Calculated properties

Compound, Space group, Method, r2SCAN magnetic anisotropy constant K [MJ/m³], r2SCAN MAE per magnetic atom [meV], μ_orb of the most magnetic atom (r2SCAN) [μ_B]
NaMnWBr6, P312, r²SCAN with spin-orbit coupling in second variation, -1.03, -0.871, 0.009
MnReI2Cl4, No. 5, r²SCAN with spin-orbit coupling in second variation, 1.62, 1.228, 0.005
Fe3Co2Ga, P4/mmm, r²SCAN with spin-orbit coupling in second variation, 0.47, 0.042, 0.044
FeCrF6, No. 148, r²SCAN with spin-orbit coupling in second variation, -0.12, -0.036, 0.012
CaMn3GeO8, No. 8, r²SCAN with spin-orbit coupling in second variation, 0.01, 0.003, -0.002
tetragonal Heusler Rh2MnSb, -, r²SCAN with spin-orbit coupling in second variation, -0.41, -0.155, 0.014
hexagonal FeInO3, P63/mmc, r²SCAN with spin-orbit coupling in second variation, 1.22, 0.449, 0.013
NaMnWCl6, No. 149, r²SCAN with spin-orbit coupling in second variation, 0.71, 0.488, 0.001